First-principles data

| crystal | theory | remark | C interstitial migration barrier along [1-10] [eV] | C interstitial migration barrier along [22-1] [eV] |
|---|---|---|---|---|
| C diffusion along the Σ9 (114)[1-10] symmetric tilt grain boundary in bcc W | RPBE | the same calculation in r2SCAN missed its lab check | 1.63 | 3.62 |